At the r2SCAN+rVV10 level, the reaction Si-C + H2O → Si-OH + H-C of one molecule with one Si-C bond in amorphous SiOCN network in which 11% of the atoms are hydrogen (simulation cell Si40O40N18C10H14) (at one 1.86 Å bond picked as typical, with the attacked Si bonded to 2 O, 1 N and 1 C, and the leaving C to 2 H and 2 Si at angles of 109°, 110° and 112° to the bond, at the transition state) (remark: the glass is a bond-switching model) shows an imaginary vibrational frequency with the remaining glass atoms frozen of 1038 cm^-1, a Si–C distance (attacked atom to leaving atom) of 2.18 angstrom, a distance between the attacked Si and the O of the molecule of 1.81 angstrom, an interatomic distance between the reacting molecule's O and the migrating H of 1.24 angstrom and a C···H distance (leaving atom to transferred atom) of 1.32 angstrom. At the r2SCAN+rVV10 level, the reaction Si-O + H2 → Si-H + H-O of one molecule with one Si-O bond in amorphous SiO2 (at one 1.63 Å bond picked as typical, with the attacked Si bonded to 4 O, and the leaving O to 2 Si at an angle of 128° to the bond, at the transition state) (remark: a learned potential made the glass) shows an imaginary vibrational frequency with the remaining glass atoms frozen of 951 cm^-1, a Si–O distance (attacked atom to leaving atom) of 1.87 angstrom, a distance between the attacked Si and the attacking H of the molecule of 1.68 angstrom, a d(H_attacking–H_transferred) of 1.14 angstrom and an O···H distance (leaving atom to transferred atom) of 1.12 angstrom. At the r2SCAN+rVV10 level, the reaction Na-O + H2O → Na-OH + H-O of one molecule with one Na-O bond in Na2Si2O5 in the amorphous state (at one 2.23 Å bond picked as typical, with the attacked Na bonded to 5 O, and the leaving O to 1 Si and 3 Na at angles of 97°, 97° and 134° to the bond, at the transition state) (remark: a learned potential made the glass; other bonds change too; the attacked bond doesn't fully break) shows an imaginary vibrational frequency with the remaining glass atoms frozen of 99 cm^-1, a Na–O distance (attacked atom to leaving atom) of 2.39 angstrom, a distance between the attacked Na and the O of the molecule of 2.28 angstrom, an interatomic distance between the reacting molecule's O and the migrating H of 2.57 angstrom and an O···H distance (leaving atom to transferred atom) of 0.97 angstrom. At the r2SCAN+rVV10 level, the reaction Hf-O + NH3 → Hf-NH2 + H-O of one molecule with one Hf-O bond in HfSiO4 in the amorphous state (activated complex for one scissile bond (1.93 Å, chosen for a low TS), attacked Hf center bound to 6 O, leaving-group O to 2 Hf at 144° to the scissile bond) (remark: a learned potential made the glass; other bonds change too; the attacked bond doesn't fully break) shows an imaginary vibrational frequency with the remaining glass atoms frozen of 592 cm^-1, a Hf–O distance (attacked atom to leaving atom) of 2.04 angstrom, a distance between the attacked Hf and the N of the molecule of 2.59 angstrom, an interatomic distance between the reacting molecule's N and the migrating H of 1.36 angstrom and an O···H distance (leaving atom to transferred atom) of 1.14 angstrom. At the r2SCAN+rVV10 level, the reaction Si-O + HBr → Si-Br + H-O of one molecule with one Si-O bond in carbon-bridged OSG (SiCOH) with bridging CH2:O = 1:3 (model Si32C16O48H32) (transition state for attack on a representative 1.6 Å Si–O bond, attacked Si coordinated by 4 O, leaving O by 2 Si at 158° to that bond) (remark: the glass is a bond-switching model; the attacked bond doesn't fully break) shows an imaginary vibrational frequency with the remaining glass atoms frozen of 513 cm^-1, a Si–O distance (attacked atom to leaving atom) of 1.75 angstrom, a distance between the attacked Si and the Br of the molecule of 3.25 angstrom, an interatomic distance between the reacting molecule's Br and the migrating H of 2.78 angstrom and an O···H distance (leaving atom to transferred atom) of 0.99 angstrom. According to r2SCAN+rVV10, the reaction Si-N + HF → Si-F + H-N of one molecule with one Si-N bond in amorphous SiBCN network in which 8% of the atoms are hydrogen (simulation cell Si28B24N54C8H10) (TS for attack on Si at one typical site: 1.78 Å bond, Si with 4 N neighbors, leaving N with 3 Si neighbors, angles to the bond 111° and 122°) (remark: the glass is a bond-switching model) has an imaginary vibrational frequency with the remaining glass atoms frozen of 639 cm^-1, a Si–N distance (attacked atom to leaving atom) of 1.89 angstrom, a distance between the attacked Si and the F of the molecule of 2.29 angstrom, an interatomic distance between the reacting molecule's F and the migrating H of 1.12 angstrom and a N···H distance (leaving atom to transferred atom) of 1.39 angstrom. At the r2SCAN+rVV10 level, the reaction Si-O + H2O → Si-OH + H-O of one molecule with one Si-O bond in amorphous Si36O75H6 cell representing SiO2 with one OH per six silicon atoms (activated complex for one scissile bond (1.64 Å, chosen for a low TS), attacked Si center bound to 4 O, leaving-group O to 2 Si at 120° to the scissile bond) (remark: the glass is a bond-switching model) shows an imaginary vibrational frequency with the remaining glass atoms frozen of 742 cm^-1, a Si–O distance (attacked atom to leaving atom) of 2.06 angstrom, a distance between the attacked Si and the O of the molecule of 1.72 angstrom, an interatomic distance between the reacting molecule's O and the migrating H of 1.11 angstrom and an O···H distance (leaving atom to transferred atom) of 1.31 angstrom. At the r2SCAN+rVV10 level, the reaction Si-O + HF → Si-F + H-O of one molecule with one Si-O bond in amorphous Si2N2O (at one 1.64 Å bond picked as typical, with the attacked Si bonded to 1 O and 3 N, and the leaving O to 2 Si at an angle of 122° to the bond, at the transition state) (remark: a learned potential made the glass; other bonds change too; the highest of 2 saddles; the attacked bond doesn't fully break; a higher saddle may lie on the way) shows an imaginary vibrational frequency with the remaining glass atoms frozen of 57 cm^-1, a Si–O distance (attacked atom to leaving atom) of 1.81 angstrom, a distance between the attacked Si and the F of the molecule of 2.19 angstrom, an interatomic distance between the reacting molecule's F and the migrating H of 3.53 angstrom and an O···H distance (leaving atom to transferred atom) of 1.00 angstrom. At the r2SCAN+rVV10 level, the reaction Si-CH3 + NH3 → Si-NH2 + CH4 of one molecule with one Si-CH3 bond in organosilicate glass (SiCOH) with two methyl groups to three Si (modelled as Si27C18O45H54) (at one 1.84 Å bond picked as typical, with the attacked Si bonded to 3 O and 1 C, and the leaving C to 3 H and 1 Si at angles of 109°, 111° and 113° to the bond, at the transition state) (remark: the glass is a bond-switching model) shows an imaginary vibrational frequency with the remaining glass atoms frozen of 1162 cm^-1, a Si–C distance (attacked atom to leaving atom) of 2.23 angstrom, a distance between the attacked Si and the N of the molecule of 1.87 angstrom, an interatomic distance between the reacting molecule's N and the migrating H of 1.39 angstrom and a C···H distance (leaving atom to transferred atom) of 1.31 angstrom. At the r2SCAN+rVV10 level, the reaction Si-O + H2O → Si-OH + H-O of one molecule with one Si-O bond in ZrSiO4 in the amorphous state (at one 1.64 Å bond picked as typical, with the attacked Si bonded to 4 O, and the leaving O to 1 Si and 2 Zr at angles of 113° and 132° to the bond, at the transition state) (remark: a learned potential made the glass; other bonds change too; the highest of 3 saddles; the H passes by way of another atom; a higher saddle may lie on the way) shows an imaginary vibrational frequency with the remaining glass atoms frozen of 348 cm^-1, a Si–O distance (attacked atom to leaving atom) of 1.71 angstrom, a distance between the attacked Si and the O of the molecule of 2.76 angstrom, an interatomic distance between the reacting molecule's O and the migrating H of 1.56 angstrom and an O···H distance (leaving atom to transferred atom) of 1.09 angstrom. According to r2SCAN+rVV10, the reaction Si-CH3 + NH3 → Si-NH2 + CH4 of one molecule with one Si-CH3 bond in hydrogenated amorphous silicon-carbon alloy (a-SiC:H) with 42 at.% H (model composition Si40C44H60) (at one 1.89 Å bond picked as typical, with the attacked Si bonded to 4 C, and the leaving C to 3 H and 1 Si at angles of 111°, 111° and 112° to the bond, at the transition state) (remark: the glass is a bond-switching model) has an imaginary vibrational frequency with the remaining glass atoms frozen of 396 cm^-1, a Si–C distance (attacked atom to leaving atom) of 2.93 angstrom, a distance between the attacked Si and the N of the molecule of 1.94 angstrom, an interatomic distance between the reacting molecule's N and the migrating H of 1.05 angstrom and a C···H distance (leaving atom to transferred atom) of 1.80 angstrom. At the r2SCAN+rVV10 level, the reaction Si-O + H2 → Si-H + H-O of one molecule with one Si-O bond in methylated silica glass (SiCOH) with equal numbers of methyl groups and Si atoms (simulation cell Si22C22O33H66) (in the activated complex formed at one typical bond 1.64 Å long, with 2 O and 2 C around the attacked silicon and 2 Si around the outgoing oxygen at 149° to the bond) (remark: the glass is a bond-switching model) shows an imaginary vibrational frequency with the remaining glass atoms frozen of 1002 cm^-1, a Si–O distance (attacked atom to leaving atom) of 2.01 angstrom, a distance between the attacked Si and the attacking H of the molecule of 1.72 angstrom, a d(H_attacking–H_transferred) of 0.98 angstrom and an O···H distance (leaving atom to transferred atom) of 1.25 angstrom. At the r2SCAN+rVV10 level, the reaction Si-O + NH3 → Si-NH2 + H-O of one molecule with one Si-O bond in fluorosilicate glass (SiOF) with 7% F (modelled as Si36F8O68) (at one 1.62 Å bond picked as typical, with the attacked Si bonded to 4 O, and the leaving O to 2 Si at an angle of 142° to the bond, at the transition state) (remark: the glass is a bond-switching model) shows an imaginary vibrational frequency with the remaining glass atoms frozen of 116 cm^-1, a Si–O distance (attacked atom to leaving atom) of 2.46 angstrom, a distance between the attacked Si and the N of the molecule of 1.81 angstrom, an interatomic distance between the reacting molecule's N and the migrating H of 1.11 angstrom and an O···H distance (leaving atom to transferred atom) of 1.41 angstrom. At the r2SCAN+rVV10 level, the reaction Si-H + H2O → Si-OH + H2 of one molecule with one Si-H bond in silicon-rich hydrogenated amorphous silicon nitride (SiN:H) with 13% H (modelled as Si52N56H16) (at one 1.49 Å bond picked for a low transition state, with the attacked Si bonded to 1 H, 2 N and 1 Si, and the leaving H to 1 Si, at the transition state) (remark: the glass is a bond-switching model) shows an imaginary vibrational frequency with the remaining glass atoms frozen of 1123 cm^-1, a Si–H distance (attacked atom to leaving atom) of 1.71 angstrom, a distance between the attacked Si and the O of the molecule of 1.86 angstrom, an interatomic distance between the reacting molecule's O and the migrating H of 1.16 angstrom and a leaving-H to transferred-H distance of 1.11 angstrom. At the r2SCAN+rVV10 level, the reaction Si-N + H2O → Si-OH + H-N of one molecule with one Si-N bond in hydrogenated amorphous silicon nitride (SiN:H) with 20% H (modelled as Si44N62H26) (at one 1.76 Å bond picked as typical, with the attacked Si bonded to 4 N, and the leaving N to 3 Si at angles of 120° and 122° to the bond, at the transition state) (remark: the glass is a bond-switching model; the attacked bond doesn't fully break) shows an imaginary vibrational frequency with the remaining glass atoms frozen of 304 cm^-1, a Si–N distance (attacked atom to leaving atom) of 1.93 angstrom, a distance between the attacked Si and the O of the molecule of 1.95 angstrom, an interatomic distance between the reacting molecule's O and the migrating H of 1.34 angstrom and a N···H distance (leaving atom to transferred atom) of 1.16 angstrom. At the r2SCAN+rVV10 level, the reaction Ge-O + H2O → Ge-OH + H-O of one molecule with one Ge-O bond in amorphous GeO2 (at one 1.77 Å bond picked for a low transition state and for a low product, with the attacked Ge bonded to 4 O, and the leaving O to 2 Ge at an angle of 114° to the bond, at the transition state) (remark: a learned potential made the glass) shows an imaginary vibrational frequency with the remaining glass atoms frozen of 898 cm^-1, a Ge–O distance (attacked atom to leaving atom) of 2.06 angstrom, a distance between the attacked Ge and the O of the molecule of 1.89 angstrom, an interatomic distance between the reacting molecule's O and the migrating H of 1.21 angstrom and an O···H distance (leaving atom to transferred atom) of 1.23 angstrom. At the r2SCAN+rVV10 level, the reaction Si-O + H2 → Si-H + H-O of one molecule with one Si-O bond in P-doped amorphous SiO2 (PSG) with eight Si atoms for every P atom (simulation cell Si32P4O74) (activated complex for one scissile bond (1.63 Å, chosen for a low TS), attacked Si center bound to 4 O, leaving-group O to 2 Si at 127° to the scissile bond) (remark: the glass is a bond-switching model) shows an imaginary vibrational frequency with the remaining glass atoms frozen of 1118 cm^-1, a Si–O distance (attacked atom to leaving atom) of 1.86 angstrom, a distance between the attacked Si and the attacking H of the molecule of 1.66 angstrom, a d(H_attacking–H_transferred) of 1.03 angstrom and an O···H distance (leaving atom to transferred atom) of 1.21 angstrom. At the r2SCAN+rVV10 level, the reaction Zr-O + NH3 → Zr-NH2 + H-O of one molecule with one Zr-O bond in ZrO2 in the amorphous state (in the transition state of attack at Zr bonded to 7 O, leaving O bonded to 3 Zr at 106° and 110° to the reacting bond, a single 2.03 Å bond selected for low TS energy) (remark: a learned potential made the glass; other bonds change too; the attacked bond doesn't fully break) shows an imaginary vibrational frequency with the remaining glass atoms frozen of 812 cm^-1, a Zr–O distance (attacked atom to leaving atom) of 2.19 angstrom, a distance between the attacked Zr and the N of the molecule of 2.57 angstrom, an interatomic distance between the reacting molecule's N and the migrating H of 1.37 angstrom and an O···H distance (leaving atom to transferred atom) of 1.15 angstrom. At the r2SCAN+rVV10 level, the reaction Hf-O + H2O → Hf-OH + H-O of one molecule with one Hf-O bond in Hf2Si2O5N2 in the amorphous state (in the transition state of attack at Hf bonded to 6 O, leaving O bonded to 3 Hf at 99° and 137° to the reacting bond, a single 2.21 Å bond selected for low TS energy) (remark: a learned potential made the glass; other bonds change too; the attacked bond doesn't fully break) shows an imaginary vibrational frequency with the remaining glass atoms frozen of 1081 cm^-1, a Hf–O distance (attacked atom to leaving atom) of 2.38 angstrom, a distance between the attacked Hf and the O of the molecule of 2.27 angstrom, an interatomic distance between the reacting molecule's O and the migrating H of 1.23 angstrom and an O···H distance (leaving atom to transferred atom) of 1.29 angstrom. According to r2SCAN+rVV10, the reaction Al-O + NH3 → Al-NH2 + H-O of one molecule with one Al-O bond in amorphous Zr2Al2O7 (at one 1.85 Å bond picked as typical, with the attacked Al bonded to 6 O, and the leaving O to 2 Al and 1 Zr at angles of 111° and 114° to the bond, at the transition state) (remark: a learned potential made the glass; other bonds change too; the attacked bond doesn't fully break) has an imaginary vibrational frequency with the remaining glass atoms frozen of 571 cm^-1, an Al–O distance (attacked atom to leaving atom) of 1.92 angstrom, a distance between the attacked Al and the N of the molecule of 2.01 angstrom, an interatomic distance between the reacting molecule's N and the migrating H of 1.18 angstrom and an O···H distance (leaving atom to transferred atom) of 1.35 angstrom. At the r2SCAN+rVV10 level, the reaction Si-O + NH3 → Si-NH2 + H-O of one molecule with one Si-O bond in Si4O5N2 in the amorphous state (at the saddle point, single site chosen for low TS energy (bond length 1.65 Å, attacked Si bound to 2 O and 2 N, leaving O bound to 2 Si at 91° to the reacting bond)) (remark: a learned potential made the glass) shows an imaginary vibrational frequency with the remaining glass atoms frozen of 1013 cm^-1, a Si–O distance (attacked atom to leaving atom) of 1.99 angstrom, a distance between the attacked Si and the N of the molecule of 1.80 angstrom, an interatomic distance between the reacting molecule's N and the migrating H of 1.27 angstrom and an O···H distance (leaving atom to transferred atom) of 1.22 angstrom. At the r2SCAN+rVV10 level, the reaction Si-H + HF → Si-F + H2 of one molecule with one Si-H bond in hydrogenated amorphous silicon carbon nitride (SiCN:H) with 21 at.% H (model composition Si46N32C26H28) (at one 1.49 Å bond picked as typical, with the attacked Si bonded to H at 1.49, N at 1.80, C at 1.88 and C at 1.96 Å, and the leaving H to 1 Si, at the transition state) (remark: the glass is a bond-switching model) shows an imaginary vibrational frequency with the remaining glass atoms frozen of 624 cm^-1, a Si–H distance (attacked atom to leaving atom) of 1.70 angstrom, a distance between the attacked Si and the F of the molecule of 2.23 angstrom, an interatomic distance between the reacting molecule's F and the migrating H of 1.25 angstrom and a leaving-H to transferred-H distance of 0.90 angstrom. At the r2SCAN+rVV10 level, the reaction Si-O + H2 → Si-H + H-O of one molecule with one Si-O bond in amorphous SiOC (9 at.% C, no H, modeled as Si42C10O64) (activated complex for one scissile bond (1.67 Å, chosen for a low TS), attacked Si center bound to 4 O, leaving-group O to 2 Si at 158° to the scissile bond) (remark: the glass is a bond-switching model) shows an imaginary vibrational frequency with the remaining glass atoms frozen of 920 cm^-1, a Si–O distance (attacked atom to leaving atom) of 2.04 angstrom, a distance between the attacked Si and the attacking H of the molecule of 1.69 angstrom, a d(H_attacking–H_transferred) of 0.92 angstrom and an O···H distance (leaving atom to transferred atom) of 1.33 angstrom. At the r2SCAN+rVV10 level, the reaction Si-O + NH3 → Si-NH2 + H-O of one molecule with one Si-O bond in MgSiO3 in the amorphous state (at one 1.62 Å bond picked as typical, with the attacked Si bonded to 4 O, and the leaving O to 1 Si and 3 Mg at angles of 80°, 128° and 139° to the bond, at the transition state) (remark: a learned potential made the glass; other bonds change too; the highest of 3 saddles) shows an imaginary vibrational frequency with the remaining glass atoms frozen of 140 cm^-1, a Si–O distance (attacked atom to leaving atom) of 1.72 angstrom, a distance between the attacked Si and the N of the molecule of 2.40 angstrom, an interatomic distance between the reacting molecule's N and the migrating H of 2.38 angstrom and an O···H distance (leaving atom to transferred atom) of 1.03 angstrom. At the r2SCAN+rVV10 level, the reaction Ti-O + H2 → Ti-H + H-O of one molecule with one Ti-O bond in TiO2 in the amorphous state (in the transition state of attack at Ti bonded to 5 O, leaving O bonded to 3 Ti at 101° and 124° to the reacting bond, a single 1.87 Å bond selected for low TS energy) (remark: a learned potential made the glass; other bonds change too; reducing the cations instead may be far more favourable; the attacked bond doesn't fully break) shows an imaginary vibrational frequency with the remaining glass atoms frozen of 493 cm^-1, a Ti–O distance (attacked atom to leaving atom) of 2.00 angstrom, a distance between the attacked Ti and the attacking H of the molecule of 2.50 angstrom, a d(H_attacking–H_transferred) of 0.99 angstrom and an O···H distance (leaving atom to transferred atom) of 1.20 angstrom. According to r2SCAN+rVV10, the reaction Si-O + HCl → Si-Cl + H-O of one molecule with one Si-O bond in Si30C10O55H30 model of organosilicate glass (SiCOH) with a methyl-to-silicon ratio of 1:3 (transition state for attack on a representative 1.62 Å Si–O bond, attacked Si coordinated by 4 O, leaving O by 2 Si at 132° to that bond) (remark: the glass is a bond-switching model; the highest of 2 saddles) has an imaginary vibrational frequency with the remaining glass atoms frozen of 192 cm^-1, a Si–O distance (attacked atom to leaving atom) of 2.00 angstrom, a distance between the attacked Si and the Cl of the molecule of 2.23 angstrom, an interatomic distance between the reacting molecule's Cl and the migrating H of 2.64 angstrom and an O···H distance (leaving atom to transferred atom) of 0.97 angstrom. According to r2SCAN+rVV10, the reaction Al-O + H2O → Al-OH + H-O of one molecule with one Al-O bond in Al2O3 in the amorphous state (TS for attack on Al at one typical site: 1.79 Å bond, Al with 4 O neighbors, leaving O with 3 Al neighbors, angles to the bond 125° and 134°) (remark: a learned potential made the glass; other bonds change too; the attacked bond doesn't fully break) has an imaginary vibrational frequency with the remaining glass atoms frozen of 490 cm^-1, an Al–O distance (attacked atom to leaving atom) of 1.91 angstrom, a distance between the attacked Al and the O of the molecule of 1.93 angstrom, an interatomic distance between the reacting molecule's O and the migrating H of 2.45 angstrom and an O···H distance (leaving atom to transferred atom) of 0.98 angstrom. At the r2SCAN+rVV10 level, the reaction Si-C + H2O → Si-OH + H-C of one molecule with one Si-C bond in hydrogenated amorphous silicon carbon nitride (SiCN:H) with 39 at.% H (model composition Si36N22C28H54) (TS at a single typical site (before reaction: bond length 1.89 Å, Si under attack with 3 N and 1 C neighbors, departing C with 2 H and 2 Si at 107°, 110° and 115° to the bond)) (remark: the glass is a bond-switching model) shows an imaginary vibrational frequency with the remaining glass atoms frozen of 1056 cm^-1, a Si–C distance (attacked atom to leaving atom) of 2.41 angstrom, a distance between the attacked Si and the O of the molecule of 1.95 angstrom, an interatomic distance between the reacting molecule's O and the migrating H of 1.25 angstrom and a C···H distance (leaving atom to transferred atom) of 1.30 angstrom. According to r2SCAN+rVV10, the reaction B-O + H2O → B-OH + H-O of one molecule with one B-O bond in borophosphosilicate glass with three B and two P to 14 Si (modelled as Si28B6P4O75) (at one 1.35 Å bond picked as typical, with the attacked B bonded to 3 O, and the leaving O to 1 B and 1 Si at an angle of 142° to the bond, at the transition state) (remark: the glass is a bond-switching model) has an imaginary vibrational frequency with the remaining glass atoms frozen of 1049 cm^-1, a B–O distance (attacked atom to leaving atom) of 1.65 angstrom, a distance between the attacked B and the O of the molecule of 1.51 angstrom, an interatomic distance between the reacting molecule's O and the migrating H of 1.25 angstrom and an O···H distance (leaving atom to transferred atom) of 1.20 angstrom. At the r2SCAN+rVV10 level, the reaction Si-O + H2O → Si-OH + H-O of one molecule with one Si-O bond in Al2SiO5 in the amorphous state (transition state for attack on a representative 1.61 Å Si–O bond, attacked Si coordinated by 4 O, leaving O by 2 Si at 144° to that bond) (remark: a learned potential made the glass; other bonds change too; the highest of 2 saddles; a higher saddle may lie on the way) shows an imaginary vibrational frequency with the remaining glass atoms frozen of 674 cm^-1, a Si–O distance (attacked atom to leaving atom) of 1.83 angstrom, a distance between the attacked Si and the O of the molecule of 1.79 angstrom, an interatomic distance between the reacting molecule's O and the migrating H of 1.19 angstrom and an O···H distance (leaving atom to transferred atom) of 1.21 angstrom.